Calculated properties

compound; case; theory; remark; bond-averaged F–Mg ICOHP for added F with 4-fold Mg coordination and at least one bonded Mg more than 0.6 Å above it [eV]; average F-Mg bond order (ICOBI) for added F bonded to 4 Mg (at least one of them more than 0.6 Å above the F)
MgO(111) (fluorinated, initial bridging F: 13.1 nm⁻², O replaced: 2.2 nm⁻², 2 F added per O removed); 0.92 nm² cell; r²SCAN+rVV10; "a rebuilt layer, which a real surface needn't reach; from a provisional projection"; -1.03; 0.08